L12 AlFe3
functional: PBEsol+SOC
electronic DOS in a window of about ±0.2 eV centered on the Fermi energy: 0.604 states/eV per atom
largest local magnetic moment (spin contribution): 2.278 μB
maximum absolute m_orb over all atomic sites: 0.060 μB
experimental value: AlFe3 (ordered bcc, Fm-3m): ordered moment = 2.14 μB (for Fe, Fe site with eight Fe neighbours)

PRhTi (Pnma)
functional: HSE06
cell volume per atom: 13.4 A^3/atom

Ti2Cu3 (P4/nmm), +3.6% biaxial strain in the (001) plane, other dimensions held
functional: MACE-MPA-0 (machine-learned potential)
ΔE vs. the undeformed cell: 31.60 meV/atom
direction-averaged in-plane stress σip (positive for tension): 9.352 GPa

BaH4O4P2 (Ccce), -1% uniaxial strain along [001]
functional: HSE06+D3(BJ)
theoretical band gap: 6.58 eV

IrNi12Rh3 (Imm2)
functional: PBEsol
magnetic moment: 0.78 μB per atom

AuCaGeNaS4 (C2), -4.5% biaxial strain in the (010) plane, other dimensions held
functional: HSE06
theoretical band gap: 2.60 eV

Li7Nb12S24 (P-1)
functional: HSE06
theoretical band gap: 0.00 eV

YGaF6 (Fm-3m)
functional: r2SCAN
bulk modulus K: 99 GPa